compound, symmetry, method, result
C21H14N2O, P21, r2SCAN + SOC, valence spin splitting 0.00 meV; conduction spin splitting 0.00 meV
epsilon-bismuth oxide, -, r2SCAN + SOC, valence spin splitting 0.00 meV; valence spin splitting coefficient α 0.00 eV Å; conduction spin splitting 0.00 meV; conduction spin splitting coefficient α 0.00 eV Å
triclinic Rb2NbSe3, P-1, r2SCAN + SOC, valence spin splitting 0.00 meV; valence spin splitting coefficient α 0.00 eV Å; conduction spin splitting 0.00 meV; conduction spin splitting coefficient α 0.00 eV Å
tetragonal SrAgP, I4_1md, r2SCAN + SOC, valence spin splitting 24 meV; conduction spin splitting 5 meV; conduction spin splitting coefficient α 0.29 eV Å
C11H10O3N2S, Cm, r2SCAN + SOC, valence spin splitting 0.00 meV; conduction spin splitting 0.00 meV
orthorhombic rhodium trifluoride (RhF3), Pnma, r2SCAN + SOC, valence spin splitting 0.00 meV; valence spin splitting coefficient α 0.00 eV Å; conduction spin splitting 0.00 meV; conduction spin splitting coefficient α 0.00 eV Å
orthorhombic C10H8CdN6S2, Cmce, r2SCAN + SOC, valence spin splitting 0.00 meV; valence spin splitting coefficient α 0.00 eV Å; conduction spin splitting 0.00 meV; conduction spin splitting coefficient α 0.00 eV Å
orthorhombic Ag2SnSe3, Cmc2_1, r2SCAN + SOC, valence spin splitting 41 meV; valence spin splitting coefficient α 1.6 eV Å; conduction spin splitting 7 meV; conduction spin splitting coefficient α 0.70 eV Å
triclinic Li6Sn2O7, P-1, r2SCAN + SOC, valence spin splitting 0.00 meV; valence spin splitting coefficient α 0.00 eV Å; conduction spin splitting 0.00 meV; conduction spin splitting coefficient α 0.00 eV Å
monoclinic NH4(HF)7F, P2_1/c, r2SCAN + SOC, valence spin splitting 0.00 meV; valence spin splitting coefficient α 0.00 eV Å; conduction spin splitting 0.00 meV; conduction spin splitting coefficient α 0.00 eV Å
rhombohedral Rb3Ag3MgBr8, R-3m, r2SCAN + SOC, valence spin splitting 0.00 meV; valence spin splitting coefficient α 0.00 eV Å; conduction spin splitting 0.00 meV; conduction spin splitting coefficient α 0.00 eV Å
tetragonal RaIF, P4/nmm, r2SCAN + SOC, valence spin splitting 0.00 meV; valence spin splitting coefficient α 0.00 eV Å; conduction spin splitting 0.00 meV; conduction spin splitting coefficient α 0.00 eV Å
monoclinic BaSn2O2(OH)2, P2_1/m, r2SCAN + SOC, valence spin splitting 0.00 meV; valence spin splitting coefficient α 0.00 eV Å; conduction spin splitting 0.00 meV; conduction spin splitting coefficient α 0.00 eV Å
cubic Ca3PI3, I4_132, r2SCAN + SOC, valence spin splitting 0.00 meV; conduction spin splitting 0.00 meV
Na2TiSe3, C2/m, r2SCAN + SOC, valence spin splitting 0.00 meV; valence spin splitting coefficient α 0.00 eV Å; conduction spin splitting 0.00 meV; conduction spin splitting coefficient α 0.00 eV Å
orthorhombic La4Bi2S9, Pnma, r2SCAN + SOC, valence spin splitting 0.00 meV; valence spin splitting coefficient α 0.00 eV Å; conduction spin splitting 0.00 meV; conduction spin splitting coefficient α 0.00 eV Å
monoclinic C8H24N7Ta, C2/m, r2SCAN + SOC, valence spin splitting 0.00 meV; valence spin splitting coefficient α 0.00 eV Å; conduction spin splitting 0.00 meV; conduction spin splitting coefficient α 0.00 eV Å
monoclinic tritin octafluoride (Sn3F8), P2_1/c, r2SCAN + SOC, valence spin splitting 0.00 meV; valence spin splitting coefficient α 0.00 eV Å; conduction spin splitting 0.00 meV; conduction spin splitting coefficient α 0.00 eV Å
monoclinic CsAgTe2, C2/m, r2SCAN + SOC, valence spin splitting 0.00 meV; valence spin splitting coefficient α 0.00 eV Å; conduction spin splitting 0.00 meV; conduction spin splitting coefficient α 0.00 eV Å
rhombohedral HgGa4P4Se, R3m, r2SCAN + SOC, valence spin splitting 0.00 meV; conduction spin splitting 0.00 meV; conduction spin splitting coefficient α 0.08 eV Å
monoclinic (NO2)2(S3O10), Cc, r2SCAN + SOC, valence spin splitting 0.00 meV; conduction spin splitting 0.00 meV
K3WN3, Cmcm, r2SCAN + SOC, valence spin splitting 0.00 meV; valence spin splitting coefficient α 0.00 eV Å; conduction spin splitting 0.00 meV; conduction spin splitting coefficient α 0.00 eV Å
monoclinic Ba2Sb3, P2_1/c, r2SCAN + SOC, valence spin splitting 0.00 meV; valence spin splitting coefficient α 0.00 eV Å; conduction spin splitting 0.00 meV; conduction spin splitting coefficient α 0.00 eV Å
monoclinic K2SrCd2Se4, C2/m, r2SCAN + SOC, valence spin splitting 0.00 meV; valence spin splitting coefficient α 0.00 eV Å; conduction spin splitting 0.00 meV; conduction spin splitting coefficient α 0.00 eV Å
monoclinic Li4SeO5, C2/c, r2SCAN + SOC, valence spin splitting 0.00 meV; valence spin splitting coefficient α 0.00 eV Å; conduction spin splitting 0.00 meV; conduction spin splitting coefficient α 0.00 eV Å
orthorhombic copper germanium selenide (Cu2GeSe3), Cmc2_1, r2SCAN + SOC, valence spin splitting 38 meV; valence spin splitting coefficient α 1.4 eV Å; conduction spin splitting 22 meV; conduction spin splitting coefficient α 1.1 eV Å
orthorhombic KAuSe5, Ibam, r2SCAN + SOC, valence spin splitting 0.00 meV; valence spin splitting coefficient α 0.00 eV Å; conduction spin splitting 0.00 meV; conduction spin splitting coefficient α 0.00 eV Å
Sc3AlO6, Cmc21, r2SCAN + SOC, valence spin splitting 1 meV; conduction spin splitting 0.00 meV
monoclinic Ca3P3N7, P2/c, r2SCAN + SOC, valence spin splitting 0.00 meV; valence spin splitting coefficient α 0.00 eV Å; conduction spin splitting 0.00 meV; conduction spin splitting coefficient α 0.00 eV Å
triclinic C18H14N4, P-1, r2SCAN + SOC, valence spin splitting 0.00 meV; valence spin splitting coefficient α 0.00 eV Å; conduction spin splitting 0.00 meV; conduction spin splitting coefficient α 0.00 eV Å
monoclinic KHgSbS3, C2/c, r2SCAN + SOC, valence spin splitting 0.00 meV; valence spin splitting coefficient α 0.00 eV Å; conduction spin splitting 0.00 meV; conduction spin splitting coefficient α 0.00 eV Å
orthorhombic Na2LiAgCl4, Imma, r2SCAN + SOC, valence spin splitting 0.00 meV; valence spin splitting coefficient α 0.00 eV Å; conduction spin splitting 0.00 meV; conduction spin splitting coefficient α 0.00 eV Å